Computed values

clean Pt(111), ordered monolayer of the alkyne C6H10 (R-C≡CH → RCC* + ½ H2, R = butyl), molecular coverage 4.28 nm⁻², 2 per periodic cell | rev-vdW-DF2 (remark: not checked against measurements) | work function of the uncoated surface 5.99 eV
[Sr(H2O)9]²⁺ + C4H4O6²⁻ = [Sr(C4H4O6)(H2O)6] + 3 H2O (aqueous), ligand, in any protonation state: L-tartrate | ωB97M-V/SMD//B3LYP-D4 with no outer waters (remark: this method missed its lab check; the method's mean absolute error on like measurements is 9.3 log units) | log10 of the binding constant at 25 °C 5.2 | standard Gibbs energy of reaction at 25 °C -29.9 kJ/mol